DFT results

We ran DD-r2SCAN on the Mg_{Si}–Mg_{Si} pair in 4H-SiC (on the quasi-cubic site of Si and the quasi-cubic site of Si, net spin 2 μB at charge -2 and 1 μB at charge -3) (remark: the spin is unsure; the pair isn't bound at some charges; such values missed their lab check) and found that its Franck–Condon shift d_FC in charge state -2, from the geometry of charge state -3 is 0.27 eV, its HR factor, q = -2, starting at the q = -3 geometry is 3.7, its effective phonon energy at charge -2, -2/-3 configuration coordinate is 60 meV, its Franck–Condon shift d_FC in charge state -3, from the geometry of charge state -2 is 0.40 eV, its HR factor, q = -3, starting at the q = -2 geometry is 5.3 and its effective phonon energy at charge -3, -2/-3 configuration coordinate is 69 meV.